First-principles data

[r2SCAN] monoclinic Ga2BAlN3Sb [Pm]: ⟨d⟩ from the Sb site to its 2 NNs = 2.244 Å